Calculated properties

At the r2SCAN level, cubic Ba7La (Fm-3m) shows a stiffness coefficient c11 of 9.8 GPa, a stiffness coefficient c12 of 9.3 GPa and a stiffness coefficient c44 of 9.8 GPa.
According to r2SCAN, Mn2Fe (I4/mmm) (remark: elastically unstable) has a stiffness coefficient c66 of -26.8 GPa.
According to r2SCAN, tetragonal Al3FeIr4 (P4/mmm) has a stiffness coefficient c66 of 69.0 GPa.
According to r2SCAN, YVSn (P4/nmm) (remark: elastically unstable) has a stiffness coefficient c11 of 53.7 GPa and a stiffness coefficient c12 of 103 GPa.
According to r2SCAN, tetragonal Cu2Ga2Sr (P4/nmm) has a stiffness coefficient c12 of 20.7 GPa and a stiffness coefficient c44 of 19.0 GPa.
At the r2SCAN level, Ti2MnRu (P4/mmm) shows a stiffness coefficient c11 of 204 GPa and a stiffness coefficient c66 of 89.0 GPa.
At the r2SCAN level, orthorhombic C2F5La4 (Immm) shows a stiffness coefficient c11 of 102 GPa.
According to r2SCAN+U, tetragonal CoFeMgO4 (P4122) has a stiffness coefficient c11 of 317 GPa, a stiffness coefficient c12 of 116 GPa, a stiffness coefficient c13 of 151 GPa, a stiffness coefficient c33 of 272 GPa, a stiffness coefficient c44 of 102 GPa and a stiffness coefficient c66 of 67.3 GPa.
At the r2SCAN+U level, triclinic Ca2CoO6Ru (P-1) shows a stiffness coefficient c45 of 5.1 GPa, a stiffness coefficient c46 of 6.9 GPa and a stiffness coefficient c56 of -6.7 GPa.
According to r2SCAN, orthorhombic BaCa2IrO5 (Immm) has a stiffness coefficient c44 of 73.4 GPa, a stiffness coefficient c55 of 71.8 GPa and a stiffness coefficient c66 of 39.5 GPa.
According to r2SCAN, triclinic Ga7In5 (P1) has a stiffness coefficient c34 of 0.9 GPa and a stiffness coefficient c36 of 2.3 GPa.
According to r2SCAN, tetragonal In4Y3Zr (P4/mmm) (remark: elastically unstable) has a stiffness coefficient c11 of 51.8 GPa, a stiffness coefficient c12 of 91.5 GPa, a stiffness coefficient c13 of 58.2 GPa, a stiffness coefficient c33 of 83.9 GPa, a stiffness coefficient c44 of 47.3 GPa and a stiffness coefficient c66 of 46.6 GPa.
At the r2SCAN level, Y2Pt3GaSi4 (P-4m2) shows a stiffness coefficient c44 of 31.6 GPa.
According to r2SCAN+rVV10, monoclinic IrLa6Te5 (C2/m) has a stiffness coefficient c46 of 12.8 GPa.
At the r2SCAN level, triclinic Nb9Te8 (P1) shows a stiffness coefficient c12 of 17.6 GPa and a stiffness coefficient c23 of 28.6 GPa.
According to r2SCAN, tetragonal InTi2V (P4/mmm) has a stiffness coefficient c11 of 155 GPa and a stiffness coefficient c12 of 99.5 GPa.